At the rVV10 level, C4HN5 (P21/c, no. 14) shows a hole conductivity effective mass (directional harmonic mean) of 5.213 m0. According to rVV10, C6H18AlCl3N2 (Pnma, no. 62) (uniaxially strained by +2% along [100]) (remark: doubtful) has a hole conductivity effective mass (directional harmonic mean) of 2.985 m0. At the DFT (r2SCAN) level, Ba2HfSe4 (I4/mmm) (remark: doubtful) shows a hole conductivity effective mass (directional harmonic mean) of 0.761 m0. At the DFT (r2SCAN) level, Pb4Sn3Te7 (R3m, no. 160) (remark: doubtful) shows a hole conductivity effective mass (directional harmonic mean) of 0.092 m0.